BiCl6MgRb (P312, trigonal) (pressurized to 3 GPa) was studied in HSE06, where its volumetric change equals -14.44 %.
BeCu3S4 (P-43m) was studied in AM05, where its formation enthalpy equals -0.33 eV atom⁻¹.